First-principles data

At the DFT-r2SCAN level, Sc3TaN4 in Pm-3m shows a ΔHf of -1.98 eV atom⁻¹.
At the harmonic phonons (r2SCAN+U, with PBEsol+U's Born charges) level, Mg2Mn(PO4)2 in P21/c shows a minimum Γ-point optical phonon frequency using r2SCAN with a Hubbard U correction (imaginary modes negative) of 89 cm^-1, an average phonon frequency (r2SCAN+U) of 484 cm^-1, a zero-point energy (r2SCAN+U) of 90.0 meV per atom, a phonon ω_max (r2SCAN+U) of 1183 cm^-1 and a harmonic volumetric heat capacity at 298 K (r2SCAN+U) of 2.15 MJ/(m³·K).
At the r2SCANh level, GaSiO3 in P-31m (remark: without LO-TO splitting) shows an ω_max(Γ) of 843 cm^-1.
At the r2SCAN+rVV10 level, CuAu-I-type Ga2SbAs shows a shear modulus G of 40 GPa and an elastic modulus of 99 GPa.